First-principles data

An ordered monolayer of the alkene C14H12 (Si-H* + R-CH=CH2 → Si-CH2CH2R*, R = biphenyl-4-yl) on Si(100)-(2×1), with one H on each dimer atom (3.38 molecules per nm², 2 per cell) was studied in optB88-vdW on rev-vdW-DF2 geometries (remark: this kind of calculation missed its lab check; such changes were mostly too negative), where its change in work function on coating (the step in the vacuum level, with no band bending) equals -0.57 eV.
one Fe atom on free-standing monolayer 1H-WSe2 with two Se vacancies, one in each face and as close as they can be was studied in HSE06+rVV10 on r²SCAN+rVV10 geometries (remark: not checked against measurements; assumes that the spin changes freely; leaving the opening costs more), where its barrier to pass through the sheet from where it lands equals 2.33 eV.
the electron-induced heterolytic cleavage RuF2(CO) → RuF(CO)⁺ + F⁻ in the gas phase was studied in PBE0-D3(BJ)//ωB97X-D3(BJ) (remark: not checked against measurements; a ground state's spin is unsure), where its thermochemical threshold energy at 0 K equals 9.73 eV.
Cleavage fracture on a (111) plane decorated with Ru_Cu substitutional defects in copper (Fm-3m, No. 225) (Ru coverage 4.52 atoms nm⁻² or 1 per 4 primitive 1×1 cells, no net cell charge, cleavage through a 2.06 Å interlayer gap) was studied in RPBE on rescaled r²SCAN geometries (remark: not checked against measurements), where its relaxed work of separation (both faces together) equals 2.51 J/m².